DFT results

MS-PBEl run on BaMgZn2Ga2 (space group P-3m1) finished: density of states within about 0.2 eV of the Fermi level = 0.429 states/eV per atom
DFT-r2SCAN run on Ca3YAu4 (space group #229), neutral O interstitial, 32-atom cell finished: density of states within about 0.4 eV of the Fermi level = 0.553 states/eV per atom
DFT-PBEsol run on Sc6SiS5 (space group C2/m) finished: energy of formation = -1.83 eV per atom
DFT-HSE06 run on (10-11)-oriented MgNi6Ge6 surface (space group #191), 7.6 Å film (remark: doubtful: it includes the strain energy of another functional's geometry) finished: surface energy = 1.24 J/m²
rVV10 run on VTeSe4 (space group #2), nanosheet, 2 layers finished: cleavage energy = 0.47 J/m²
r²SCAN+D3(BJ) run on Hf2SnSSe5 (space group #156), neutral antisite Se on the Sn sublattice, 36-atom cell finished: theoretical widest gap near the Fermi level = 0.735 eV, theoretical gap between filled and empty levels = 0.735 eV
r²SCAN+rVV10 run on VFe6Ga (space group #123) (remark: doubtful) finished: density of states within about 0.4 eV of the Fermi level = 0.600 states/eV per atom, spin polarisation near the Fermi level = -25.57 %, largest spin moment on one atom = 2.704 μB
DFT-PBEsol run on TaNi3 (space group #194) finished: energy of formation = -0.37 eV per atom